Task: estimate the DFT-r2SCAN result for HfZrSnC (P-6m2).
Answer: ρab (phonon-limited, 300 K) 14.27 μΩ·cm, ρc (phonon-limited, 300 K) 53.30 μΩ·cm, λ 0.376 and mean free path le of conduction electrons at 300 K 8.366 nm